First-principles data

With RPBE on r2SCAN geometries, we obtain for amorphous Ta₄N with one added V atom (relaxation started from the biggest holes in the network, averaged over sites) (remark: the same calculation in r2SCAN missed its lab check; a learned potential made the glass; some hops end in hardly any well; single hops understate the barrier to diffusion) a lowest hopping barrier (single jump) of 1.90 eV and an E_sol at the TS of the minimum-barrier hop (vs. bulk V) of 1.86 eV.
With r2SCAN meta-GGA, we obtain for an added Re atom in a-Ru₇₀Ta₃₀ (relaxation started from the biggest holes in the network, averaged over sites) (remark: this method missed its lab check; a learned potential made the glass; single hops understate the barrier to diffusion) a lowest hopping barrier (single jump) of 1.63 eV.
Calculations on an added W atom in a-Cu₅₀Zr₅₀ (relaxation started from the biggest holes in the network, averaged over sites) with PBEsol on r2SCAN geometries (remark: the same calculation in r2SCAN missed its lab check; a learned potential made the glass; other atoms move most in some hops; single hops understate the barrier to diffusion) yield a lowest hopping barrier (single jump) of 0.93 eV.
With RPBE on r2SCAN geometries, we obtain for an added Pt atom in a-Ru₄₆W₂₈N₂₆ (relaxation started from the biggest holes in the network, averaged over sites) (remark: the same calculation in r2SCAN missed its lab check; a learned potential made the glass; single hops understate the barrier to diffusion) a lowest hopping barrier (single jump) of 1.09 eV.